With PBEsol on HSE06 geometries, we obtain for a F–Ge defect pair (F$_{O}$–Ge$_{La}$) in hexagonal La$_{2}$O$_{3}$ (space group No. 164) (charge +1, spin 1/2, on the O site with 6 La at a mean 2.73 Å, about Cs symmetry, nucleus: La with 6 O at 2.33 to 2.69 Å and 1 F at 2.69 Å, 3.97 Å from the atom with the most spin, mean of 2 alike) (remark: this charge is never the stable one; the isotropic part lacks core polarization) a ¹³⁹La Fermi contact hyperfine coupling of 19.5 MHz and an anisotropic ¹³⁹La hyperfine coupling constant b (A∥ = a + 2b) of 2.00 MHz.
Calculations on a La–Zr defect pair (La$_{Al}$–Zr$_{Al}$) in α-Al$_{2}$O$_{3}$ (charge +2, spin 1/2, about C1 symmetry, nucleus: La with 11 O at 2.13 to 3.07 Å, part of the defect, 4.13 Å from the atom with the most spin) with r²SCAN on HSE06 geometries (remark: the isotropic part lacks core polarization) yield a ¹³⁹La Fermi contact hyperfine coupling of 40.1 MHz and an anisotropic ¹³⁹La hyperfine coupling constant b (A∥ = a + 2b) of 59.2 MHz.
Calculations on La substituting for Zr in zircon (ZrSiO$_{4}$) (charge +1, spin 1, about C1 symmetry, nucleus: La with 8 O at 2.30 to 2.60 Å, part of the defect, 4.86 Å from the atom with the most spin) with PBEsol on HSE06 geometries (remark: the defect's images may have set the spin's place; the isotropic part lacks core polarization) yield a ¹³⁹La Fermi contact hyperfine coupling of -5.03 MHz and an anisotropic ¹³⁹La hyperfine coupling constant b (A∥ = a + 2b) of 7.26 MHz.
With r²SCAN on HSE06 geometries, we obtain for La on Hf's site next to interstitial H in HfZrO4 (space group Pc) (polar orthorhombic phase, Hf and Zr in alternate (001) planes, charge +1, spin 1/2, about C1 symmetry, nucleus: La with 8 O at 2.30 to 2.94 Å and 1 H at 2.92 Å, part of the defect, 2.31 Å from the atom with the most spin) (remark: a lower, rearranged state exists; the isotropic part lacks core polarization) a ¹³⁹La Fermi contact hyperfine coupling of 137 MHz and an anisotropic ¹³⁹La hyperfine coupling constant b (A∥ = a + 2b) of 51.3 MHz.